DFT results

otherwise adsorbate-free Si0.5Ge0.5(001) 2×1 surface, epitaxially strained to Si (−2.0%), reaction NH* → N* + H* (decomposition of an adsorbed fragment; the group's H moves to a surface Ge atom that is bonded to its site) bridging neighbouring atoms of two dimers in one row (Si and Si), in-plane supercell area 2.36 nm²
functional: r2SCAN+rVV10
remark: one random arrangement of the alloy; the surface rearranged as it relaxed
d(H–Ge) at the TS (bond formed): 1.70 angstrom
transition-state interatomic distance of the N–H bond broken in the reaction: 1.76 angstrom
minimum possible magnitude of the imaginary frequency at the saddle point: 1089 cm⁻¹